Computed values

Compound; Symmetry; Case; Theory; Remark; Result
W2MnPtNi2; No. 99; -; r²SCAN+SOC; not the ground state; "density of states within about 0.2 eV of the Fermi energy 0.580 states/eV per atom; largest atomic spin magnetic moment 3.712 μ_B; maximum absolute local orbital moment 0.018 μ_B"
BaNiGe2; No. 166; -; optB88-vdW; -; "density of states within about 0.2 eV of the Fermi energy 0.432 states/eV per atom; mean Fermi speed 5.198 10⁵ m/s"
YPt2Ge2; No. 129; at 3 gigapascals; HSE06; doubtful: the cell's symmetry or starting geometry may have kept it from a lower structure; density of states within about 0.2 eV of the Fermi energy 0.383 states/eV per atom
InB3P3As; No. 8; at 6 gigapascals; r²SCAN+rVV10; -; density of states within about 0.2 eV of the Fermi energy 0.039 states/eV per atom